DFT results

[r2SCAN+rVV10] bare Ag(111) surface, surface Ag atom (bonded to 9 Ag, and to O of the adsorbate; level with the adsorbate-free surface's top heavy atom) beside the adsorbed product of the step MoO2Cl2 → MoO2Cl* + Cl*, coverage 0.87 × 10¹⁴ cm⁻² (remark: the product may have lower forms): length of the shortest silver–silver bond = 2.85 Å, largest bond length d(Ag–Ag) = 2.92 Å, r(Ag_surf–O_ads) = 2.48 Å